{"compound": "GeBi3SbSe7", "space_group": "P3m1, no. 156", "method": "rev-vdW-DF2", "a-axis lattice constant [Å]": 4.118, "unit cell dimension c [Å]": 22.43, "theoretical density [g/cm3]": 6.929, "mean nearest-neighbour (NN) spacing [Å]": 2.875}